{"compound": "2H-VSe2", "space_group": "P63/mmc, hexagonal", "method": "r²SCAN+rVV10", "computed smallest direct bandgap minus fundamental bandgap of an isolated layer [eV]": 0.00, "IP of the freestanding monolayer [eV]": 5.92, "vacuum-level shift from one side of a freestanding layer to the other [eV]": 0.00, "computed bandgap difference ΔEg (isolated layer minus bulk crystal) [eV]": 0.34, "net sheet magnetisation of a free-standing layer [μB per nm²]": 10.4}
{"compound": "massicot (PbO)", "method": "r²SCAN+rVV10", "computed smallest direct bandgap minus fundamental bandgap of an isolated layer [eV]": 0.09, "IP of the freestanding monolayer [eV]": 5.06, "vacuum-level shift from one side of a freestanding layer to the other [eV]": 0.00, "computed bandgap difference ΔEg (isolated layer minus bulk crystal) [eV]": 0.72, "net sheet magnetisation of a free-standing layer [μB per nm²]": 0}
{"compound": "bismuthinite (Bi2S3)", "method": "r2SCAN", "computed smallest direct bandgap minus fundamental bandgap of an isolated layer [eV]": 0.09, "IP of the freestanding monolayer [eV]": 6.02, "vacuum-level shift from one side of a freestanding layer to the other [eV]": 0.00, "computed bandgap difference ΔEg (isolated layer minus bulk crystal) [eV]": 0.00, "net sheet magnetisation of a free-standing layer [μB per nm²]": 0}
{"compound": "RuIr8N2H6As8S10", "space_group": "P21/c, monoclinic", "method": "rev-vdW-DF2", "computed smallest direct bandgap minus fundamental bandgap of an isolated layer [eV]": 0.31, "IP of the freestanding monolayer [eV]": 1.80, "vacuum-level shift from one side of a freestanding layer to the other [eV]": 0.00, "computed bandgap difference ΔEg (isolated layer minus bulk crystal) [eV]": -0.38, "net sheet magnetisation of a free-standing layer [μB per nm²]": 0}